Computed values

When S1 Te1 Ti1 (P3m1) ((0001) biaxial strain, ε = +3.6%) is calculated with HSE03 (remark: doubtful: the gap is so narrow that the bands may be crossed or inverted), the calculated band gap is 0.12 eV. We ran PBEsol on Al7 As7 In1 Sb1 (Cm) and found that its calculated band gap is 1.09 eV. When BiSe2 (P-1) (at 4 GPa) is calculated with HSE06+D3(BJ), the calculated band gap is 0.70 eV. When As4 B8 N3 Sb1 (P3m1) is calculated with PBEsol, the calculated band gap is 0.00 eV. We ran MS1 on Hf3Rh4Ni (P4/mmm) and found that its calculated band gap is 0.00 eV. When CsLiCdSe2 (C2) is calculated with HSE06, the calculated band gap is 2.64 eV. We ran MS-B86bl on PuRh3 (Pm-3m) (+3% biaxial strain in the (110) plane, other dimensions held) and found that its calculated band gap is 0.00 eV. When unstrained PuRh3 (AuCu3 type, Pm-3m) is measured, the band gap is 0 eV (metallic, no gap). We ran PBE0-1/3 on Ag1 B1 C4 N3 P1 (R3m) (uniaxial strain ε = -1.2% along [11-20]) and found that its calculated band gap is 6.45 eV. We ran PBEsol+DMFT on Co2B (I4/mcm) and found that its calculated band gap is 0.00 eV. When it is measured, the band gap is 0 eV (a metal, no gap). We ran rMGGAC on Fe6 Ge1 Si1 (P4/mmm) (nonmagnetic calculation) and found that its calculated band gap is 0.00 eV. We ran PBEsol on Al1 Cr2 Mn3 (P4/mmm) ((100) biaxial strain, ε = -0.75%) and found that its calculated band gap is 0.00 eV. When Ni2MoS2Se4 (P3m1) is calculated with LDA, the calculated band gap is 0.00 eV.